Calculations on HCl on Cl-precovered Ru(0001) (6.9 Cl/nm²) (cell cross-section 1.02 nm^2) with rev-vdW-DF2 (remark: this method missed its lab check on clean surfaces; an adsorbed state may be short-lived; it binds differently on the clean surface) yield a ΔE_ads relative to the clean surface (positive = weaker adsorption) of 0.18 eV.